Simulation summary

Al2BP3 [Imm2], (100) surface, 9.0 Å film; GGA-PBEsol; valence band maximum below the vacuum level: 5.5 eV
Ta2Ti3C5 [R-3m], Ge substituting for C (next to 6 Ti), 1 in 20; r²SCAN; near-Fermi-level density of states (DOS, window half-width ≈ 0.4 eV): 0.271 states/eV per atom
Au4BaMg6 [P-6m2]; GGA-PBEsol; ΔHf: -0.5 eV/atom
C4FeY2 [Ibam]; r²SCAN; near-Fermi-level density of states (DOS, window half-width ≈ 0.4 eV): 0.172 states/eV per atom
Sc5MnCu4 [P4/mmm], (110) surface, 9.0 Å film; HISS (remark: doubtful: it includes the strain energy of another functional's geometry); surface energy γ: 1.3 J/m2
Na3LiWO5 [P-1], (001) surface, 14.1 Å film; N12-SX (remark: doubtful: it includes the strain energy of another functional's geometry); surface energy γ: 0.6 J/m2
ordered Mg0.25Cd0.75Se0.5Te0.5 [Cmm2], Cl_Te center, 1 out of 8; HSE; theoretical largest energy gap near the Fermi level: 1.500 eV; theoretical E_gap (HOMO-LUMO): 0.000 eV
TiPdAu2 [Pmmn]; LDA (remark: doubtful: it includes the strain energy of another functional's geometry); ΔHf: -0.5 eV/atom
(11-20)-oriented CaGa2Ru surface [R-3m], d_slab = 10.5 Å; r²SCAN; surface energy γ: 1.3 J/m2
Mg2Pt3Si [R-3m], Pt_Mg^{0} center, relative to the pure elements, supercell of 24 atoms; PET-OMat-S (machine-learned potential); formation enthalpy: 1.1 eV
Be2SSe4Zn3 [I-4m2]; SevenNet-l3i5 (machine-learned potential) (remark: without LO-TO splitting); highest optical phonon frequency at Γ: 551 cm⁻¹
(110)-oriented CrMnSiV surface [F-43m], d_slab = 6.0 Å; r²SCAN (remark: doubtful); near-Fermi-level density of states (DOS, window half-width ≈ 0.2 eV): 0.573 states/eV per atom; spin polarisation in the vicinity of the Fermi level: -29.45 %; largest single-site spin moment (m_max): 3.051 Bohr magnetons